| Crystal | Symmetry | System | Method | Result |
|---|---|---|---|---|
| Th2(CN2)N2 | P-3m1 | - | DFT-HSE06 | energy of formation -1.36 eV per atom |
| Ga2Al5IrO12 | P-1 | - | DFT-HSE06 | volume 9.9 Å³ per atom |
| Mg3Mn(BF4)8 | C2/m | - | DFT-HSE06 | theoretical band gap 7.27 eV |
| Ca4Ir7As6 | Im-3m | helium in an interstitial position | DFT-r2SCAN | change of the cell's net moment with one He atom added 0.00 μB |
| Ga5V5O20·H2O | P1 | - | DFT-r2SCAN | density 2.79 g/cm³; energy above competing phases 44 meV/atom; cohesive energy 5.26 eV/atom |
| cubic double perovskite Sr2AlSbO6 | - | (311) surface plane | DFT-r2SCAN | surface energy 1.50 J/m² |
| TlCrGeSeS3 | R-3 | - | DFT-r2SCAN | largest atomic moment 2.67 μB; magnetisation 0.00 T; lead of parallel spins over the best other order -13 meV per magnetic atom |
| CuAsSe | Pbcn | - | DFT-r2SCAN | shear modulus 29 GPa; Young's modulus 75 GPa |
| Rb2VSe3 | C2/m | - | r2SCAN+rVV10 | density 3.85 g/cm³; energy above competing phases 12 meV/atom; cohesive energy 3.69 eV/atom |
| PdAuSe4 | C2/m | no spin | r2SCAN+rVV10 | energy of formation -0.15 eV per atom |
| RhBO3 | R-3c | start: r²SCAN | GW (G0W0 from r2SCAN) | theoretical band gap 2.66 eV |
| GaS2 | P-1 | - | DFT-HSE06 | theoretical least direct gap 2.20 eV; theoretical band gap with spin-orbit coupling 2.16 eV |
| La3WO6Cl3 | P63/m | (12-30) surface plane | r2SCAN+rVV10 | surface energy 0.79 J/m² |
| Al2PI2Br | I-4 | - | PBE0 | energy of formation -0.82 eV per atom |
| Na6SeS5 | P321 | (0001) surface plane | r2SCAN+rVV10 | surface energy 0.50 J/m² |
| AgBi2TaO4(TeO3)2 | P-1 | - | DFT-HSE06 | energy of formation -1.36 eV per atom |
| CoNi2CuGa6 | P3m1 | (01-11) surface plane, non-spin-polarized | DFT-r2SCAN | surface energy 1.38 J/m² |
| aluminum tantalate | I41/a | - | DFT-HSE06 | theoretical band gap 5.29 eV |
| TaMnAl5Si | P4/mmm | - | DFT-r2SCAN | volume 14.6 Å³ per atom |
| Ti4Nb2Re4Hg3 | I4/mmm | - | DFT-r2SCAN | volume 17.0 Å³ per atom |
| NbMnCo2 | Fm-3m | (110) surface plane | DFT-r2SCAN | surface energy 2.64 J/m² |
| cesium tellurate | Pnma | (001) surface plane | DFT-r2SCAN | surface energy 0.20 J/m² |
| (NH4)3KSn4F12 | R3 | (10-10) surface | DFT-r2SCAN | surface energy 0.13 J/m² |
| InSn2Sb | R3m | - | r2SCAN+rVV10 | density 5.65 g/cm³; energy above competing phases 24 meV/atom; cohesive energy 3.17 eV/atom; states at Fermi level 0.00 per eV per atom |